Computed values

[r2SCAN with the gap of HSE06, with independent particles] Ba2BiAlTe3Se2 (Cmc21): film's extinction coefficient k at 248 nm = 1.63, film's refractive index n at 248 nm = 2.30
[r2SCAN, with independent particles] AlTiN2 (R-3m, #166): film's extinction coefficient k at 248 nm = 0.62, film's refractive index n at 248 nm = 2.78
[r2SCAN, with independent particles] Bi5Al2O12 (C2/m, #12): film's extinction coefficient k at 248 nm = 0.74, film's refractive index n at 248 nm = 2.60
[r2SCAN with the gap of HSE06, with independent particles] Sr5Ca4MgTe10 (R3m, #160): film's extinction coefficient k at 248 nm = 1.52, film's refractive index n at 248 nm = 2.76